First-principles data

KRb2Cu3As2 (R-3m, no. 166) by hybrid DFT (HSE06) => calculated density 4.153 g/cm^3, mean distance to the closest neighbouring atom 2.815 Å, a 6.068 Å, c lattice constant 20.71 Å, average distance from As to its 3 nearest neighbors 2.351 Å
rhombohedral KClF<sub>2</sub> (R-3m) by DFT (r2SCAN) => calculated density 2.045 g/cm^3, mean distance to the closest neighbouring atom 2.073 Å, a 4.341 Å, ⟨d⟩ from the K site to its 6 NNs 2.672 Å
hexagonal Lu<sub>4</sub>SnN<sub>2</sub>S (P-6m2) by DFT (r2SCAN) => calculated density 10.35 g/cm^3, mean distance to the closest neighbouring atom 2.504 Å, a 3.468 Å, c lattice constant 13.53 Å, ⟨d⟩ from the Lu site to its 3 NNs 2.367 Å
tetragonal SiGeO<sub>4</sub> (I-4m2) by DFT (r2SCAN) => calculated density 4.830 g/cm^3, mean distance to the closest neighbouring atom 1.789 Å, a 3.593 Å, c lattice constant 8.773 Å, ⟨d⟩ from the Si site to its 6 NNs 1.797 Å
tetragonal LaP<sub>2</sub>O<sub>4</sub>I (P4/mmm) by DFT (r2SCAN) => calculated density 5.137 g/cm^3, mean distance to the closest neighbouring atom 2.217 Å, a 3.640 Å, c lattice constant 9.560 Å, ⟨d⟩ from the P site to its 4 NNs 1.959 Å
rhombohedral YTiBr<sub>6</sub> (R3) by r²SCAN+D3(BJ) => calculated density 4.120 g/cm^3, mean distance to the closest neighbouring atom 2.617 Å, a 6.770 Å, c lattice constant 18.77 Å, average distance from Y to its 6 nearest neighbors 2.786 Å, average distance from Ti to its 6 nearest neighbors 2.593 Å
trigonal Ga<sub>6</sub>N<sub>3</sub>PAs<sub>2</sub> (P31m) by DFT (r2SCAN) => calculated density 5.441 g/cm^3, mean distance to the closest neighbouring atom 2.084 Å, a 6.169 Å, c lattice constant 5.937 Å, mean distance between the Ga site and its first-shell neighbors 2.104 Å
monoclinic ScPSe<sub>3</sub> (P2<sub>1</sub>/m) by DFT (PBEsol) => calculated density 4.654 g/cm^3, mean distance to the closest neighbouring atom 2.548 Å, a 6.971 Å, b-axis length 3.732 Å, c lattice constant 8.945 Å, β (conventional cell) 106.4 deg
orthorhombic In<sub>5</sub>N<sub>2</sub>P<sub>2</sub>As (Imm2) by DFT (r2SCAN) => calculated density 5.697 g/cm^3, mean distance to the closest neighbouring atom 2.385 Å, a 3.997 Å, b-axis length 3.999 Å, c lattice constant 26.96 Å, mean distance between the In site and its first-shell neighbors 2.404 Å
monoclinic Sr<sub>2</sub>TiPbO<sub>6</sub> (C2/m) by hybrid DFT (HSE06) => calculated density 6.657 g/cm^3, mean distance to the closest neighbouring atom 2.083 Å, a 9.834 Å, b-axis length 5.698 Å, c lattice constant 5.741 Å, β (conventional cell) 125.3 deg
AgCNS (Cm) by hybrid DFT (HSE06) => calculated density 2.914 g/cm^3, mean distance to the closest neighbouring atom 1.550 Å, average distance from Ag to the nearest atom 2.226 Å; vs expt.: AgCNS (C2/c): density = 3.746 g/cm³
trigonal In<sub>2</sub>GaAl<sub>3</sub>Sb<sub>6</sub> (P3m1) by DFT (r2SCAN) => calculated density 4.927 g/cm^3, mean distance to the closest neighbouring atom 2.698 Å, a 4.434 Å, c lattice constant 21.99 Å, ⟨d⟩ from the Sb site to its 4 NNs 2.728 Å
cubic CaMgAgY (F-43m) by DFT (PBEsol) => calculated density 4.292 g/cm^3, mean distance to the closest neighbouring atom 3.202 Å, a 7.394 Å, ⟨d⟩ from the Y site to its 8 NNs 3.202 Å
HfPt (Pmma) by DFT (r2SCAN) => calculated density 16.96 g/cm^3, mean distance to the closest neighbouring atom 2.807 Å, a 4.527 Å, b-axis length 3.205 Å, c lattice constant 5.041 Å, ⟨d⟩ from the Hf site to its 12 NNs 3.002 Å
KLi2VO4 (I-42m) by hybrid DFT (HSE06) => calculated density 2.774 g/cm^3, mean distance to the closest neighbouring atom 1.910 Å, a 5.299 Å, c lattice constant 7.160 Å, ⟨d⟩ from the Li site to its 4 NNs 2.090 Å
cubic MgY<sub>3</sub>C (Pm-3m), uniaxial strain ∥ [110]: +3% by DFT (r2SCAN) => calculated density 3.982 g/cm^3, mean distance to the closest neighbouring atom 2.704 Å, minimum distance from Y to its nearest neighbors 2.464 Å, longest Y–neighbour distance in the first coordination sphere 2.532 Å, average transverse strain -0.730 %
cubic W<sub>5</sub>Mo<sub>3</sub> (Im-3m) by DFT (r2SCAN) => calculated density 15.86 g/cm^3, mean distance to the closest neighbouring atom 2.738 Å, a 6.323 Å, ⟨d⟩ from the W site to its 8 NNs 2.738 Å
CsNaSeF6 (P312, no. 149) by DFT (r2SCAN) => calculated density 3.182 g/cm^3, mean distance to the closest neighbouring atom 2.105 Å, a 5.765 Å, c lattice constant 6.326 Å, ⟨d⟩ from the Na site to its 6 NNs 2.301 Å
tetragonal In<sub>2</sub>ZnSiTe<sub>4</sub> (I-42m) by DFT (r2SCAN) => calculated density 5.672 g/cm^3, mean distance to the closest neighbouring atom 2.761 Å, a 8.526 Å, c lattice constant 6.713 Å, average distance from In to its 10 nearest neighbors 3.550 Å
tetragonal AgRhCo<sub>4</sub>Al<sub>6</sub> (I4/mmm) by DFT (r2SCAN) => calculated density 6.815 g/cm^3, mean distance to the closest neighbouring atom 2.482 Å, a 3.979 Å, c lattice constant 18.73 Å, average distance from Rh to its 14 nearest neighbors 2.798 Å, average distance from Ag to its 14 nearest neighbors 2.804 Å
Hf2GaC (R-3m) by DFT (r2SCAN) => calculated density 11.29 g/cm^3, mean distance to the closest neighbouring atom 2.429 Å, a 3.277 Å, c lattice constant 20.80 Å, shortest distance between gallium and a neighbouring atom 2.914 Å
Ti6PdPt (Pm-3), +0.75% biaxial strain in the (110) plane by DFT (r2SCAN) => calculated density 7.625 g/cm^3, mean distance to the closest neighbouring atom 2.570 Å, minimum distance from Pt to its nearest neighbors 2.780 Å, longest Pt–neighbour distance in the first coordination sphere 2.834 Å, out-of-plane strain normal to (110) -0.868 %
tetragonal BaRu<sub>2</sub>BP (I4mm) by DFT (r2SCAN) => calculated density 6.725 g/cm^3, mean distance to the closest neighbouring atom 2.417 Å, a 4.038 Å, c lattice constant 11.55 Å, ⟨d⟩ from the Ru site to its 4 NNs 2.203 Å
trigonal Cd<sub>2</sub>Mg<sub>2</sub>STe<sub>3</sub> (P3m1) by DFT (r2SCAN) => calculated density 4.510 g/cm^3, mean distance to the closest neighbouring atom 2.704 Å, a 4.469 Å, c lattice constant 14.65 Å, ⟨d⟩ from the Mg site to its 4 NNs 2.724 Å
Ti4Ta4SiGe3 (Amm2) by DFT (PBEsol) => calculated density 9.700 g/cm^3, mean distance to the closest neighbouring atom 2.608 Å, a 5.314 Å, b-axis length 5.314 Å, c lattice constant 14.08 Å, ⟨d⟩ from the Ti site to its 5 NNs 2.672 Å
trigonal In<sub>4</sub>Al<sub>2</sub>PAs<sub>5</sub> (P3m1) by DFT (r2SCAN) => calculated density 4.876 g/cm^3, mean distance to the closest neighbouring atom 2.536 Å, a 4.178 Å, c lattice constant 20.70 Å, ⟨d⟩ from the As site to its 4 NNs 2.581 Å
TiCr2 (Fd-3m), +1.5% biaxial strain in the (001) plane by DFT (r2SCAN) => calculated density 6.268 g/cm^3, mean distance to the closest neighbouring atom 2.540 Å, minimum distance from Cr to its nearest neighbors 2.411 Å, longest Cr–neighbour distance in the first coordination sphere 2.448 Å, out-of-plane strain normal to (001) -1.642 %
monoclinic LiCdAlS<sub>3</sub> (Cm) by hybrid DFT (HSE06) => calculated density 3.125 g/cm^3, mean distance to the closest neighbouring atom 2.311 Å, a 13.08 Å, b-axis length 3.849 Å, c lattice constant 5.678 Å, β (conventional cell) 115.6 deg
trigonal In<sub>4</sub>P<sub>2</sub>AsSb (P3m1) by DFT (r2SCAN) => calculated density 5.195 g/cm^3, mean distance to the closest neighbouring atom 2.610 Å, a 4.314 Å, c lattice constant 14.23 Å, ⟨d⟩ from the In site to its 4 NNs 2.654 Å
hexagonal V<sub>3</sub>N (P6<sub>3</sub>22) by DFT (PBEsol) => calculated density 6.207 g/cm^3, mean distance to the closest neighbouring atom 1.947 Å, a 4.777 Å, c lattice constant 4.516 Å, ⟨d⟩ from the V site to its 2 NNs 1.947 Å; vs expt.: V3N (hexagonal): density = 5.99 g/cm³
Co5Pt (Cmmm) by DFT (r2SCAN) => calculated density 11.54 g/cm^3, mean distance to the closest neighbouring atom 2.495 Å, a 3.608 Å, b-axis length 10.84 Å, c lattice constant 3.607 Å, ⟨d⟩ from the Co site to its 12 NNs 2.547 Å
Sc2SnSe3S (Cm) by DFT (r2SCAN) => calculated density 4.367 g/cm^3, mean distance to the closest neighbouring atom 2.662 Å, a 15.43 Å, b-axis length 3.900 Å, c lattice constant 6.679 Å, β (conventional cell) 115.4 deg